DFT results

clean Pd(111), N atom (bonded to 2 C and Si, and to Pd of the surface) of intact adsorbed SiMe3(NMe2), adsorbate coverage of 0.95 per nm²; r²SCAN on r²SCAN+rVV10 geometries; atoms-in-molecules (AIM) charge on N in the ground state -1.38 e; final-state partial charge on N from Bader analysis, including the charge of the core hole -1.28 e; screening electrons gained by the adsorbate with the core hole (Bader count, which overstates charge transfer) 0.45
amorphous SiOₓ with x = 1.5 (modelled as Si44O66), one HF molecule, at one cell's bottleneck, in a ring of 7 Si and 5 O atoms, centred 2.05 Å from the nearest atom of the undisturbed glass, closest contact H to O 1.43 Å; r²SCAN+rVV10 (remark: not checked against measurements; the glass is a bond-switching model); permeation activation energy EP (maximum along the most favorable pathway through the glass, measured from the free gas) 0.18 eV; bottleneck energy of the easiest diffusion path through the glass, relative to the most stable site 0.77 eV; ZPE correction to the permeation barrier 0.08 eV
Pt [Fm-3m], under uniaxial tension along [111], all other stress components relaxed; RPBE (remark: sensitive to the electronic smearing; past the first instability in r2SCAN); true stress in tension at 5% strain 6.99 GPa; true stress in tension at 7.5% strain 10.4 GPa; true stress in tension at 10% strain 13.3 GPa; true stress in tension at 12.5% strain 15.8 GPa; true stress in tension at 15% strain 17.7 GPa; true stress in tension at 17.5% strain 19.1 GPa
near-interfacial As vacancy in the HfO2/InAs(001) heterostructure (In-terminated substrate), 1.9 Å into the InAs from interface 1, the upper cation-terminated (001) face of InAs against HfO2, at a site bonded to 4 In, Fermi level at the VBM of InAs, against grey As; HISS (remark: one site in one model; includes a wider rearrangement of the stack; not converged with the cell's size; not checked against measurements); formation energy (q = -1) 3.91 eV; formation energy (q = -3) 6.43 eV
cubic BN, vacancy–Fe defect pair (V(B)–Fe(B)), most stable configuration on the diffusion path; r2SCAN meta-GGA (remark: not checked against measurements); minimum principal component of the elastic dipole tensor, charge state -3, Fermi level at the valence band maximum (positive for expansion) 14.5 eV; P2 (principal elastic dipole components ordered P1 ≤ P2 ≤ P3, positive = expansive), q = -3, EF = E_VBM 27.6 eV; maximum principal elastic dipole, charge -3, EF − E_VBM = 0 (positive for expansion) 33.5 eV
HF2⁻-induced splitting of the Si–N bond of the water-solvated silicon nitride cluster Si(NH2)3-NH2, cluster-continuum, 1 added explicit waters, etchant at 1 M, addition–elimination via an adduct; ωB97M-V/SMD//B3LYP-D4 (remark: this method missed its lab check; with so few waters the separated reactants lie too high, so the etchant seems too reactive); ΔG(separated reactants → reactant complex) at 25 °C 24.6 kJ mol⁻¹; Gibbs free energy of the first transition state (Si-F bond formation) relative to the separated reactants at 25 °C 56.4 kJ mol⁻¹; free energy of the adduct intermediate relative to the isolated reactants at 25 °C -6.2 kJ mol⁻¹; ΔG of TS2 vs. separated reactants (Si–N cleavage, 25 °C) 16.2 kJ mol⁻¹; free energy of the product complex with respect to the isolated reactants at 25 °C -39.7 kJ mol⁻¹
amorphous In-Zn oxide (In:Zn = 2:1), O atom (bonded to 3 In and 1 Zn at 1.97 to 2.23 Å), defect-free, quenched sample 3; HSE06 on r²SCAN geometries (remark: such values missed their lab check; a learned potential made the glass; the sign means little, as η is near 1); ¹⁷O C_Q 2.38 MHz
F on N's site with added H near the interface of Al2O3 on GaN(0001), 6.2 Å into the GaN from interface 1, the Ga face, (0001), of GaN against Al2O3; HISS (remark: one site in one model; the same calculation in HSE06 missed its lab check); Et − Ev (+3/+1), GaN 1.69 eV
gas-phase reaction GeCl4 + (CH3)2NNH2 → GeCl3NHN(CH3)2 + HCl; ωB97M-V//ωB97X-D3(BJ) (remark: this method missed its lab check on activation energies); enthalpic barrier at 298 K from infinitely separated reactants along the singlet reaction path 55.7 kJ mol⁻¹
V_Ga-H complex near the interface of Al2O3 on As-terminated In0.5Ga0.5As(001), in the In0.5Ga0.5As, 5.4 Å away from interface 1 with Al2O3, top (001) face, arsenic termination; r2SCAN meta-GGA (remark: one site in one model; the defect moves or rebonds away from this site; includes a wider rearrangement of the stack; not checked against measurements); energy gain on capture of a free H atom (positive if bound) without change of the charge state +2 2.44 eV; energy gain on capture of a free H atom (positive if bound) without change of the charge state +1 2.01 eV; energy gain on capture of a free H atom (positive if bound) without change of the charge state 0 2.62 eV
the reaction MoCl5* → MoCl4* + Cl* on Mo(110) precovered with 10.7 Si per nm², 1.12 nm² cell; optB88-vdW//rev-vdW-DF2 (remark: the same calculation in rev-vdW-DF2 missed its lab check on clean surfaces' barriers; an adsorbed state may be short-lived; it may split as it lands; no saddle, as the path falls straight to the products); proposed-path barrier height above the adsorbed initial state 0.26 eV
amorphous 2:1:3 indium-gallium-zinc oxide, O atom (bonded to 4 Zn at 1.97 to 2.10 Å), pristine structure from quench run 3; HSE06 on r²SCAN geometries (remark: such values missed their lab check; a learned potential made the glass); ¹⁷O C_Q 2.58 MHz
(100)-oriented Si0.5Ge0.5 with a bare surface (tilted dimers, p(2×2) superstructure), surface Si atom (bonded to 3 Ge, and to O of the adsorbate; 0.5 Å below the adsorbate-free surface's top heavy atom) beside intact adsorbed MoO2Cl2, adsorbate coverage of 0.82 per nm²; PBEsol ΔSCF on r²SCAN+rVV10 geometries (remark: its lab check passed, but had no case like this; one random arrangement of the alloy; at best metastable, as a reacted form is lower); binding energy Eb of the silicon 2p3/2 level with respect to the vacuum level of the surface without adsorbates (calibrated to one measured line) 104.97 eV; Si 2p3/2 core-level shift with respect to the substrate line 0.68 eV
hafnon (HfSiO4), Ti–Si defect pair (Ti(Hf)–Si(Hf)), charge -1, spin 1/2, about Cs symmetry, nucleus: Hf with 8 O at 2.13 to 2.33 Å, 3.47 Å from the atom with the most spin; PBEsol on HSE06 geometries (remark: hardly checked against measurements for such a metal; the isotropic part lacks core polarization); Hf-177 isotropic HFCC 16.4 MHz; ¹⁷⁷Hf anisotropic hyperfine parameter b (A∥ = a + 2b) 0.55 MHz
amorphous In-Ga-Zn oxide (In:Ga:Zn = 1:4:1), Zn atom (bonded to 4 O; 3.24 Å from the defect) at an O vacancy holding one H (charge -1; as H on metal; the missing O was bonded to 1 In and 2 Ga; nearest metals Ga at 1.8 Å, Ga at 2.0 Å, In at 2.5 Å, Zn at 3.3 Å and Ga at 3.4 Å); r2SCAN meta-GGA (remark: such values missed their lab check; a learned potential made the glass; it may ionize in a larger cell; metals trap two of the electrons, and in HSE06 such forms are almost never as stable as charge +1); nuclear quadrupole coupling constant C_Q of ⁶⁷Zn -25.6 MHz; quadrupolar asymmetry parameter ηQ 0.58
amorphous InGaZnO4 with 6.9 OH per nm², band of the antisymmetric Zn-O stretch of O bonded to Hf and two Zn (one mode per cell) at the reacting site before the step O-HfCl3* + H2O → O-HfCl2(OH)* + HCl (earlier: HfCl4 binds at O-H and loses Cl as HCl), 1.2 nm² cell; rev-vdW-DF2 (remark: one small patch, and a learned potential made the glass; other bonds also changed, which the equation doesn't show); average length of the stretching bonds 1.979 angstrom
3C-GaP, vacancy–N defect pair (V(P)–N(P)), charge +1, atom: Ga with 1 N at 1.96 Å and 2 P at 2.34 Å, 2.0 Å from the defect; r2SCAN meta-GGA; QTAIM atomic charge of Ga in the ground state 0.94 e; shift in the QTAIM atomic charge of Ga from its value in the defect-free crystal 0.14 e
tetragonal (P42/nmc) HfO2 with S on 6.25% of the anion sites, stress-free, Hf32O60S4 cell; HSE06 hybrid DFT (remark: the same calculation in r2SCAN+rVV10 missed its lab check; the tetragonal cell is distorted, and is tetragonal only on average; linear only in small fields); one third of the trace of the static dielectric tensor at fixed strain 30.9; minimum principal value of the static relative permittivity tensor at fixed strain 19.9; middle eigenvalue of the static dielectric tensor at fixed strain 32.3; highest principal static k value at fixed strain 40.5
rearranged amorphous SiO2 with F, one impact of a neutral 25 eV Kr atom, normal incidence, impact line 0.56 Å from a F atom 1.4 Å below the top and 0.92 Å from a Si atom 2.3 Å below the top, slab at 0 K, at peak force on the projectile; r²SCAN molecular dynamics (remark: the slab is thin for this impact; one trajectory, not a mean; a learned potential made the glass); depth z of the projectile (z = 0 at the topmost host atom, z > 0 below) -0.01 angstrom
TiO2 in the amorphous state, one triplet O2 molecule, at one cell's bottleneck, in a ring of 4 Ti and 4 O atoms, centred 1.95 Å from the nearest atom of the undisturbed glass, closest contact O to Ti 2.26 Å, at the transition state; r²SCAN+rVV10 (remark: a learned potential made the glass; bonds of the glass change; the search can miss sites where the gas takes an electron or reacts; the gas is partly an ion, which semilocal DFT favours; a lower path may be missing); total Bader charge of the molecule -0.33 e; fraction of the free-molecule spin retained on the molecule 0.81; bond length r of the molecule 1.278 angstrom; max. glass-atom displacement 0.48 angstrom; deformation energy of the glass 1.39 eV
Pd2Si [P-62m], Mn migration by the vacancy mechanism, on Pd's site, paired with a vacancy of Pd; RPBE on r²SCAN geometries (remark: not checked against measurements); impurity–vacancy binding energy (positive if attractive) 0.02 eV
gaseous TiCl4(thf)⁻, doublet, anion of: tetrachloro(tetrahydrofuran)titanium; ωB97X-D3(BJ); largest Cl–Ti–O bond angle 176 degrees
O interstitial near the interfaces of a ZrO2/SiO2/Si(001) gate stack, 0.6 Å into the Si from interface 1, the upper (001) face of Si against SiO2, bonded to 2 Si at charge 0, Fermi level at the VBM of Si, against O2 molecules; HISS (remark: one site in one model; the defect moves or rebonds away from this site; not converged with the cell's size; not checked against measurements); formation energy (q = 0) -4.81 eV
gas-phase dissociative electron attachment e⁻ + Mo(CO)4(py) → Mo(CO)3(py)⁻ + CO, py: pyridine; ωB97M-V//ωB97X-D3(BJ) (remark: not checked against measurements); 0 K thermochemical threshold energy 0.12 eV
unsupported 6-cation-layer ZrO2 (-111) slab cleaved from the monoclinic P21/c phase, with 2 H2O taken up on each face, doped with 1 Ti for Zr per 44 Å² cell, dopants in the second cation layer; r²SCAN on r²SCAN+rVV10 geometries (remark: not checked against measurements); dopant solution energy (rutile TiO2 consumed, monoclinic ZrO2 formed) 0.376 eV per Ti
antiparallel bilayer of GaSe-type AlSe midway between AbbA BaaB and AbbA CbbC stacking, stacking listed bottom to top, anions in uppercase; DFT-LDA (remark: not checked against measurements); relative stacking energy (reference: AbbA BaaB) 13.22 meV per unit cell; interlayer spacing d (between the facing atomic planes) 3.305 angstrom
InAlP2 in the P-4m2 structure with 6.25% substitution of In by Cd (6.8×10²⁰ cm⁻³), chemically ordered alloy, periodic neutral impurities, r2SCAN lattice of the undoped host, spin-orbit coupling neglected; TASK on r²SCAN geometries (remark: the same calculation in HSE06 missed its lab check); hole optical mass 0.677 m_e; unscreened plasma energy ħω_p 1.18 eV
alpha-Al2O3, Ag incorporated on the Al sublattice, charge -1, spin 1/2, about C1 symmetry, nucleus: Ag with 6 O at 2.02 to 2.31 Å, part of the defect and with the most spin; DD-PBE0 on HSE06 geometries; N↑ − N↓ in the atom's Voronoi cell 0.569 electrons
CH3CH(CH3)OH on Ir(111) at an initial Cp coverage of 1.9 nm⁻², in-plane cell area 1.61 nm²; r²SCAN+rVV10//rev-vdW-DF2 (remark: the same calculation in rev-vdW-DF2 missed its lab check on clean surfaces; the layer has a lower arrangement that the search missed); binding energy to the surface (negative if bound) -0.87 eV
interstitial O near the interface of amorphous HfO2 on amorphous InGaZn4O7, 2.4 Å into the amorphous HfO2 from interface 1, bonded to 3 Hf + 1 O at charge +2, bonded to 4 Hf at charge -2; TASK (remark: one site in one model; includes a wider rearrangement of the stack; the defect moves or rebonds away from this site; not converged with the cell's size; the same calculation in HSE06 missed its lab check); effective electron correlation energy, U_eff, of the defect in charge state -1 -1.61 eV
interstitial O near the interface of amorphous HfO2 on amorphous In3GaZn2O8, 1.4 Å into the amorphous HfO2 from interface 2, bonded to 2 Hf + 1 O at charge 0, bonded to 2 Hf + 1 Zn at charge -2; TASK (remark: one site in one model; a metastable level in HSE06; the defect moves or rebonds away from this site; not converged with the cell's size; the same calculation in HSE06 missed its lab check); (0/-1) charge transition level above the VBM of amorphous In3GaZn2O8 1.26 eV; (-1/-2) charge transition level above the VBM of amorphous In3GaZn2O8 0.23 eV
EtOH adsorbed on AlN(10-10), with one F on each top Al and one H on each top N, not dissociated, surface concentration 1.08E14 cm-2; rev-vdW-DF2//r²SCAN+rVV10 (remark: not checked against measurements); ΔE_ads (negative means binding) -0.76 eV